First-principles data

(100)-oriented orthorhombic TaNbN$_{2}$ surface (Amm2), 4.4 Å slab | GGA-PBE | surface energy 3.0 J m-2